Calculated properties

Ba₂TeSe₃ [Immm], mobile electrons by r2SCAN+SOC (remark: The undoped crystal's own electrons and holes change the coefficient by 10 μV/K or more up to 10²⁰ per cm³ at 300 K, up to 10²¹ at 600 K and up to 10²¹ at 900 K, and the second set's often at heavier doping and lower temperature too. Those values, of which some even have their sign reversed, hang on the overlap, and on giving electrons and holes the same relaxation time. r2SCAN can close a real gap. HSE06 gives these bands no gap) => Seebeck coefficient at 900 K (doping 1e+20 per cm³) -2 μV/K, Seebeck coefficient at 900 K (doping 1e+21 per cm³) 2 μV/K
Na₂(NH₃)₂B₁₂H₁₂ [P-3m1], positive charge carriers (holes) by HSE06+SOC (remark: The holes are so heavy that they may hop rather than move in bands, which the calculation assumes) => Seebeck coefficient at 900 K (doping 1e+18 per cm³) 911 μV/K, Seebeck coefficient at 900 K (doping 1e+19 per cm³) 713 μV/K, Seebeck coefficient at 900 K (doping 1e+20 per cm³) 515 μV/K, Seebeck coefficient at 900 K (doping 1e+21 per cm³) 317 μV/K
SrAl12O19 [P63/mmc], electrons by r2SCAN+SOC => Seebeck coefficient at 900 K (doping 1e+18 per cm³) -535 μV/K, Seebeck coefficient at 900 K (doping 1e+19 per cm³) -338 μV/K, Seebeck coefficient at 900 K (doping 1e+20 per cm³) -156 μV/K
Pb₂Bi₂Se₅ [P-3m1], mobile electrons by r2SCAN+SOC (remark: The undoped crystal's own electrons and holes change the coefficient by 10 μV/K or more up to 10¹⁹ per cm³ at 600 K and up to 10¹⁹ at 900 K, and the second set's often at heavier doping and lower temperature too. Those values, of which some even have their sign reversed, hang on the gap, and on giving electrons and holes the same relaxation time. r2SCAN usually makes a gap too narrow. HSE06 gives these bands a gap of 0.30 eV) => Seebeck coefficient at 900 K (doping 1e+18 per cm³) 50 μV/K, Seebeck coefficient at 900 K (doping 1e+19 per cm³) -26 μV/K
Ge₂Sb₂S₅ [P-3m1], positive charge carriers (holes) by HSE06+SOC => Seebeck coefficient at 900 K (doping 1e+20 per cm³) -14 μV/K
ZrCuGeAs [P4/nmm], positive charge carriers (holes) by r2SCAN+SOC (remark: The undoped crystal's own electrons and holes change the coefficient by 10 μV/K or more up to 10²¹ per cm³ at 300 K, up to 10²¹ at 600 K and up to 10²¹ at 900 K, and the second set's often at heavier doping and lower temperature too. Those values, of which some even have their sign reversed, hang on the overlap, and on giving electrons and holes the same relaxation time. r2SCAN can close a real gap) => Seebeck coefficient at 900 K (doping 1e+21 per cm³) 9 μV/K
BaRh2Si9 [C2/c], electrons by HSE06+SOC => Seebeck coefficient at 900 K (doping 1e+18 per cm³) 81 μV/K, Seebeck coefficient at 900 K (doping 1e+19 per cm³) 16 μV/K
Ba₄SrSn₅O₁₅ [P4/mmm], mobile electrons by HSE06+SOC => Seebeck coefficient at 900 K (doping 1e+18 per cm³) -434 μV/K, Seebeck coefficient at 900 K (doping 1e+19 per cm³) -240 μV/K, Seebeck coefficient at 900 K (doping 1e+20 per cm³) -80 μV/K
Cu₄Mo₅O₁₇ [P-1], mobile electrons by r2SCAN+SOC (remark: The undoped crystal's own electrons and holes change the coefficient by 10 μV/K or more up to 10¹⁸ per cm³ at 600 K and up to 10¹⁹ at 900 K, and the second set's often at heavier doping and lower temperature too. Those values hang on the gap, and on giving electrons and holes the same relaxation time. r2SCAN usually makes a gap too narrow. HSE06 gives these bands a gap of 1.65 eV; The electrons are so heavy that they may hop rather than move in bands, which the calculation assumes) => Seebeck coefficient at 900 K (doping 1e+18 per cm³) -243 μV/K
Rb2NiF6 [Fm-3m], holes by HSE06+SOC (remark: The holes are so heavy that they may hop rather than move in bands, which the calculation assumes) => Seebeck coefficient at 900 K (doping 1e+18 per cm³) 956 μV/K, Seebeck coefficient at 900 K (doping 1e+19 per cm³) 757 μV/K, Seebeck coefficient at 900 K (doping 1e+20 per cm³) 559 μV/K, Seebeck coefficient at 900 K (doping 1e+21 per cm³) 361 μV/K
Rb₂PbCl₆ [Fm-3m], positive charge carriers (holes) by HSE06+SOC => Seebeck coefficient at 900 K (doping 1e+18 per cm³) 873 μV/K, Seebeck coefficient at 900 K (doping 1e+19 per cm³) 675 μV/K, Seebeck coefficient at 900 K (doping 1e+20 per cm³) 477 μV/K, Seebeck coefficient at 900 K (doping 1e+21 per cm³) 280 μV/K
MgS [P6₃mc], mobile electrons by HSE06+SOC => Seebeck coefficient at 900 K (doping 1e+18 per cm³) -471 μV/K, Seebeck coefficient at 900 K (doping 1e+19 per cm³) -277 μV/K, Seebeck coefficient at 900 K (doping 1e+20 per cm³) -115 μV/K
SbN₂F₅ [Immm], positive charge carriers (holes) by HSE06+SOC (remark: The holes are so heavy that they may hop rather than move in bands, which the calculation assumes) => Seebeck coefficient at 900 K (doping 1e+18 per cm³) 855 μV/K, Seebeck coefficient at 900 K (doping 1e+19 per cm³) 656 μV/K, Seebeck coefficient at 900 K (doping 1e+20 per cm³) 458 μV/K, Seebeck coefficient at 900 K (doping 1e+21 per cm³) 256 μV/K
Ba4InSbO8 [Cmmm], holes by HSE06+SOC => Seebeck coefficient at 900 K (doping 1e+18 per cm³) 808 μV/K, Seebeck coefficient at 900 K (doping 1e+19 per cm³) 610 μV/K, Seebeck coefficient at 900 K (doping 1e+20 per cm³) 413 μV/K, Seebeck coefficient at 900 K (doping 1e+21 per cm³) 224 μV/K
LaSe2 [P4/nmm], holes by r2SCAN+SOC (remark: The undoped crystal's own electrons and holes change the coefficient by 10 μV/K or more up to 10²⁰ per cm³ at 300 K, up to 10²¹ at 600 K and up to 10²¹ at 900 K, and the second set's often at heavier doping and lower temperature too. Those values hang on the overlap, and on giving electrons and holes the same relaxation time. r2SCAN can close a real gap) => Seebeck coefficient at 900 K (doping 1e+18 per cm³) 2 μV/K, Seebeck coefficient at 900 K (doping 1e+19 per cm³) 2 μV/K, Seebeck coefficient at 900 K (doping 1e+21 per cm³) 0 μV/K
4H-Ge, positive charge carriers (holes) by HSE06+SOC => Seebeck coefficient at 900 K (doping 1e+18 per cm³) -46 μV/K, Seebeck coefficient at 900 K (doping 1e+19 per cm³) 325 μV/K, Seebeck coefficient at 900 K (doping 1e+20 per cm³) 178 μV/K
BiAsSe3 [P21/m], electrons by r2SCAN+SOC (remark: The undoped crystal's own electrons and holes change the coefficient by 10 μV/K or more up to 10¹⁹ per cm³ at 600 K and up to 10²⁰ at 900 K, and the second set's often at heavier doping and lower temperature too. Those values hang on the gap, and on giving electrons and holes the same relaxation time. r2SCAN usually makes a gap too narrow. HSE06 gives these bands a gap of 0.67 eV) => Seebeck coefficient at 900 K (doping 1e+18 per cm³) -5 μV/K
CdO [R3m], positive charge carriers (holes) by HSE06+SOC => Seebeck coefficient at 900 K (doping 1e+18 per cm³) 663 μV/K, Seebeck coefficient at 900 K (doping 1e+19 per cm³) 588 μV/K, Seebeck coefficient at 900 K (doping 1e+20 per cm³) 393 μV/K, Seebeck coefficient at 900 K (doping 1e+21 per cm³) 206 μV/K
AgSnAsTe₃ [P2₁/m], mobile electrons by r2SCAN+SOC (remark: The undoped crystal's own electrons and holes change the coefficient by 10 μV/K or more up to 10¹⁹ per cm³ at 600 K and up to 10²⁰ at 900 K, and the second set's often at heavier doping and lower temperature too. Those values hang on the gap, and on giving electrons and holes the same relaxation time. r2SCAN usually makes a gap too narrow. HSE06 gives these bands a gap of 0.53 eV) => Seebeck coefficient at 900 K (doping 1e+18 per cm³) -97 μV/K
AgRhS2 [P21/m], holes by HSE06+SOC => Seebeck coefficient at 900 K (doping 1e+18 per cm³) 802 μV/K, Seebeck coefficient at 900 K (doping 1e+19 per cm³) 607 μV/K, Seebeck coefficient at 900 K (doping 1e+20 per cm³) 409 μV/K, Seebeck coefficient at 900 K (doping 1e+21 per cm³) 213 μV/K
CdS [R3m], mobile electrons by HSE06+SOC => Seebeck coefficient at 900 K (doping 1e+18 per cm³) -417 μV/K
SrCuSb [P6₃/mmc], mobile electrons by r2SCAN+SOC (remark: The undoped crystal's own electrons and holes change the coefficient by 10 μV/K or more up to 10²⁰ per cm³ at 300 K, up to 10²⁰ at 600 K and up to 10²¹ at 900 K, and the second set's often at heavier doping and lower temperature too. Those values, of which some even have their sign reversed, hang on the overlap, and on giving electrons and holes the same relaxation time. r2SCAN can close a real gap. HSE06 gives these bands a gap of 0.23 eV) => Seebeck coefficient at 900 K (doping 1e+19 per cm³) 8 μV/K
Na₂S₂O₈ [P-1], positive charge carriers (holes) by HSE06+SOC (remark: The holes are so heavy that they may hop rather than move in bands, which the calculation assumes) => Seebeck coefficient at 900 K (doping 1e+18 per cm³) 868 μV/K, Seebeck coefficient at 900 K (doping 1e+19 per cm³) 669 μV/K, Seebeck coefficient at 900 K (doping 1e+20 per cm³) 471 μV/K, Seebeck coefficient at 900 K (doping 1e+21 per cm³) 272 μV/K
NaNbS₂ [P6₃/mmc], positive charge carriers (holes) by r2SCAN+SOC (remark: The undoped crystal's own electrons and holes change the coefficient by 10 μV/K or more up to 10¹⁹ per cm³ at 900 K, and the second set's often at heavier doping and lower temperature too. Those values hang on the gap, and on giving electrons and holes the same relaxation time. r2SCAN usually makes a gap too narrow. HSE06 gives these bands a gap of 1.12 eV) => Seebeck coefficient at 900 K (doping 1e+18 per cm³) 164 μV/K